When Ti₃NbRu₄ (P4/mmm) is calculated with PBEsol (remark: without LO-TO splitting), the highest zone-center phonon is 358 cm-1.
When a lanthanum-for-strontium substitution (site 2 of 2) in Sr₃Cu₄As₄ (P-3m1) (1 in every 9 substituted) is calculated with r2SCAN, the lattice constant a is 4.181 Å, the lattice constant c is 15.60 Å, the mean distance from the doped site to its 12 nearest neighbours is 3.245 Å and the change in volume per atom is -0.416 %.